CoPt3Ni4 intermetallic (P4/mmm) / DFT-PBEsol / formation energy 0.0 eV/atom
holmium gold silicide HoAu2Si2 (I4/mmm) / PBEsol+SOC / magnetic moment 0.7 μB/atom
tetragonal zircon BiVO4 (I41/amd), (100) surface, 3.7 Å film / DFT-r2SCAN / ionization potential 7.7 eV
Sc2Fe4SiGeC2 (Amm2) / DFT-PBEsol / density of states within about 0.4 eV of the Fermi level 0.870 states/eV per atom / shear modulus (Hill average) 79.63 GPa / Young's modulus (Hill average) 210.4 GPa / highest zone-centre vibration of the computed cell 970.0 cm⁻¹ / energy of mixing from ScFe2SiC and ScFe2GeC in the Cmcm structure 0.234 meV/atom / Poisson's ratio (Hill average) 0.321
scandium manganese germanide ScMnGe (P4/nmm), Fe substituting for Mn (FeMn), 1 of 8 replaced / DFT-r2SCAN / density of states within about 0.4 eV of the Fermi level 0.530 states/eV per atom / spin polarisation near the Fermi level -26.03 % / net spin moment of the cell 28.89 μB / largest spin moment on one atom 3.871 μB
YSeF (P6_3/mmc), (11-20) surface plane, film thickness 5.9 Å / DFT-PBEsol / ionization potential 5.7 eV
manganese gallium germanide Mn2GaGe (I4mm) / SCAN+rVV10 (remark: doubtful: it includes the strain energy of another functional's geometry) / formation energy 0.0 eV/atom
barium lanthanum aluminum oxide BaLaAl2O6 (Fm-3m), K substituting for La (KLa), 1 of 4 replaced / DFT-HSE06 / substitution energy 9.9 eV
Cd2Hg2Se3Te (P1), Bi substituting for Hg (BiHg) (next to 2 Se and 2 Te), 1 of 8 replaced / r2SCAN+D3(BJ) (remark: doubtful: it includes the strain energy of another functional's geometry) / substitution energy 1.2 eV
A15 Nb3Al (Pm-3n), Lu substituting for Nb (LuNb), dopant: Lu, 8.33% / DFT-r2SCAN / lattice constant a 5.236 Å / mean distance from the doped site to its 14 nearest neighbours 3.099 Å / change in volume per atom 2.998 %
TiMnCoGa intermetallic (F-43m), neutral Ga-on-Ti antisite (GaTi), 32-atom host supercell / vdW-DF2 / density of states within about 0.4 eV of the Fermi level 1.077 states/eV per atom / spin polarisation near the Fermi level -40.64 % / net spin moment of the cell 7.918 μB / largest spin moment on one atom 1.791 μB
mercury zinc oxide Hg2ZnO3 (Cmc2_1) / DFT-PBEsol / shear modulus (Hill average) 10.68 GPa / Young's modulus (Hill average) 31.00 GPa / Poisson's ratio (Hill average) 0.451 / longitudinal speed of sound in a polycrystal 3.581 km/s / transverse speed of sound in a polycrystal 1.069 km/s / elastic Debye temperature 146.3 K
LuLi3Ag2 intermetallic (C2/m) / DFT-HSE06 / density of states within about 0.4 eV of the Fermi level 0.455 states/eV per atom
TiSi2 (P3212), Ge substituting for Ti, 1 in 9 / PET-OMAD-S (machine-learned potential) / substitution energy 3.8 eV
Ba2SbSnP (P2_1/m), (100) surface plane, film thickness 7.4 Å / DFT-HSE06 / surface energy 0.3 J/m2
Sn4PtS5Se5 (Cm), 2D sheet, thickness 1 layer / r2SCAN+D3(BJ) (remark: doubtful) / ionization potential 6.2 eV